First-principles data

[r2SCAN] amorphous InGaZnO4 (cooled at 270 K/ps), In atom (bonded to 6 O; to 5 O without the defect; 2.91 Å from the defect) at interstitial H (charge -1; as a hydroxyl; nearest metals Zn at 2.1 Å, Ga at 2.3 Å, Ga at 2.5 Å, In at 2.9 Å and In at 3.2 Å) (remark: such values missed their lab check, which had only other elements; a learned potential made the glass; metals trap two of the electrons, and in HSE06 such forms are almost never as stable as charge +1; includes a lasting rearrangement of the glass): ¹¹⁵In quadrupolar coupling constant C_Q = 148 MHz, η (EFG) = 0.89